DFT results

According to r²SCAN+SOC, a Pb_Al center (next to 7 Al, 3 Ir and 1 Ti) in orthorhombic TiIr2Al8 [Immm, orthorhombic] (2.5% Pb-doped) (remark: doubtful: the average over energy may be far from the value at the Fermi level itself, and can even change the other way) has a DOS near E_F (about ±0.4 eV) of 0.296 states/eV per atom. According to r²SCAN, monoclinic W6AgRh17 [C2, monoclinic] has a DOS near E_F (about ±0.4 eV) of 0.680 states/eV per atom. According to HSE06, a Sn_Ti center in tetragonal CuTi2Te4 [I4_1/amd, tetragonal] (substitution level 1/8) (remark: doubtful: the cells may be in different spin or electronic states, so their differences needn't come from the stated change) has a DOS near E_F (about ±0.4 eV) of 0.236 states/eV per atom, a spin polarization ratio near the Fermi energy of 25.27 %, a net spin magnetization integrated over the cell of 4.591 μ_B and a largest atomic spin magnetic moment of 0.955 μ_B. At the PBEsol level, a Va_Ti (q = 0) center (site 1 of 2) in orthorhombic Ti2VMo5N4 [Pmm2, orthorhombic] (24-site supercell) shows a DOS near E_F (about ±0.4 eV) of 0.576 states/eV per atom. At the rVV10 level, a Cl_S center (site 4 of 4) in triclinic Pt5S4Se3Te3 [P1, triclinic] (substitution level 1/8) shows a DOS near E_F (about ±0.4 eV) of 0.325 states/eV per atom. At the PBEsol level, a Hf_Sr center in rhombohedral BaSrRhGe [R3m, rhombohedral] (substitution level 1/7) shows a DOS near E_F (about ±0.4 eV) of 0.889 states/eV per atom. At the HSE06 level, a Te_Si (q = 0) center in rhombohedral Sc8Si3Te4Se [R-3m, rhombohedral] (32-site supercell) shows a DOS near E_F (about ±0.4 eV) of 0.328 states/eV per atom. At the r²SCAN level, monoclinic PtNiSb4 [P2/m, monoclinic] shows a DOS near E_F (about ±0.4 eV) of 0.328 states/eV per atom. According to OFR2, tetragonal Zr4GaSi [I422, tetragonal] has a DOS near E_F (about ±0.4 eV) of 0.823 states/eV per atom. At the AM05 level, a Mn_Nb center in cubic NbCo2 [Fd-3m, cubic] (substitution level 1/8) shows a DOS near E_F (about ±0.4 eV) of 1.476 states/eV per atom, a spin polarization ratio near the Fermi energy of -10.26 %, a net spin magnetization integrated over the cell of 8.698 μ_B and a largest atomic spin magnetic moment of 3.009 μ_B. At the mBEEF level, a two-dimensional (2D) nanosheet of NbCr2Se6 shows a DOS near E_F (about ±0.4 eV) of 0.278 states/eV per atom, a spin polarization ratio near the Fermi energy of 32.55 % and a largest atomic spin magnetic moment of 2.882 μ_B. According to PBEsol, a Ga_In center in hexagonal Hf10In3Sb3 [P-62m, hexagonal] (substitution level 1/6) has a DOS near E_F (about ±0.4 eV) of 0.623 states/eV per atom. At the r²SCAN+SOC level, tetragonal LaIr4B4 [P4_2/n, tetragonal] shows a DOS near E_F (about ±0.4 eV) of 0.303 states/eV per atom. At the HSE06 level, a Sb_Ge center (site 3 of 3) in hexagonal ScMn6Ge6 [P6/mmm, hexagonal] (substitution level 1/18) (remark: doubtful: the cells may be in different spin or electronic states, so their differences needn't come from the stated change) shows a DOS near E_F (about ±0.4 eV) of 0.391 states/eV per atom, a spin polarization ratio near the Fermi energy of -30.40 %, a net spin magnetization integrated over the cell of 53.74 μ_B and a largest atomic spin magnetic moment of 3.547 μ_B. At the SOGGA level, tetragonal Zr2NbPd [P4/mmm, tetragonal] shows a DOS near E_F (about ±0.4 eV) of 0.943 states/eV per atom. According to PBEsol, an Y_La center in hexagonal LaAg2Al3 [P6/mmm, hexagonal] (substitution level 1/9) has a DOS near E_F (about ±0.4 eV) of 0.300 states/eV per atom. At the LDA level, tetragonal Mg2In9Sn [P4/mmm, tetragonal] shows a DOS near E_F (about ±0.4 eV) of 0.426 states/eV per atom. At the BLYP level, a Ta_Zr center (7-fold site) in monoclinic Zr3CoSi3 [C2/m, monoclinic] (substitution level 1/18) shows a DOS near E_F (about ±0.4 eV) of 0.559 states/eV per atom. At the r²SCAN level, TiTaNbCo9 [Amm2] shows a DOS near E_F (about ±0.4 eV) of 0.903 states/eV per atom. At the HSE12s level, a Vac_Si (q = 0) center (8-fold site) in trigonal Hf5Si4 [P-31m, trigonal] (54-site supercell) shows a DOS near E_F (about ±0.4 eV) of 0.373 states/eV per atom. At the rVV10 level, trigonal Nb2Sn4S6Se5Cl [P3m1, trigonal] (far configuration) (remark: doubtful: the average over energy may be far from the value at the Fermi level itself, and can even change the other way) shows a DOS near E_F (about ±0.4 eV) of 0.220 states/eV per atom. At the PBEsol level, a Sc_La (q = 0) center in tetragonal Mg6LaSc [P4/mmm, tetragonal] (32-site supercell) shows a DOS near E_F (about ±0.4 eV) of 0.570 states/eV per atom. According to BEEF-vdW, tetragonal V2MoFe [P4/mmm, tetragonal] (remark: doubtful: the average over energy may be far from the value at the Fermi level itself, and can even change the other way) has a DOS near E_F (about ±0.4 eV) of 0.913 states/eV per atom. At the r²SCAN level, a Sn_Ta (q = 0) center (6-fold site) in hexagonal Ta4B3Sn [P6_3/mmc, hexagonal] (48-site supercell) shows a DOS near E_F (about ±0.4 eV) of 0.260 states/eV per atom. At the r²SCAN level, a P_N center (next to 1 Hf and 5 Ti) in orthorhombic HfZr2Ti5N4 [Pmm2, orthorhombic] (substitution level 1/12) shows a DOS near E_F (about ±0.4 eV) of 0.479 states/eV per atom. According to r²SCAN, a P_N center (site 4 of 4) in trigonal TaNb2N3 [P-3m1, trigonal] (substitution level 1/24) has a DOS near E_F (about ±0.4 eV) of 0.201 states/eV per atom. According to TM, rhombohedral ordered HfGa0.5Al1.5 [R-3m, rhombohedral] has a DOS near E_F (about ±0.4 eV) of 0.363 states/eV per atom. At the PBEsol level, a Vac_Se (q = 0) center (site 3 of 3) in monoclinic Cd4SnSe5 [C2/m, monoclinic] (30-site supercell) shows a DOS near E_F (about ±0.4 eV) of 0.167 states/eV per atom. According to HSE06, Nb substituting for La in La2BiO2 [I4/mmm] (25% Nb) has a DOS near E_F (about ±0.4 eV) of 0.305 states/eV per atom. According to HSE06, an In_Si center in rhombohedral Zr2Rh3Si [R-3m, rhombohedral] (substitution level 1/4) has a DOS near E_F (about ±0.4 eV) of 0.430 states/eV per atom. At the TASK level, a Vac_Si (q = 0) center in tetragonal Sr2IrCoSi2 [P-4m2, tetragonal] (24-site supercell) shows a DOS near E_F (about ±0.4 eV) of 0.561 states/eV per atom. According to PBEsol, a Zn_Si center (4-fold site) in rhombohedral IrNiSi4 [R-3m, rhombohedral] (substitution level 1/16) has a DOS near E_F (about ±0.4 eV) of 0.274 states/eV per atom.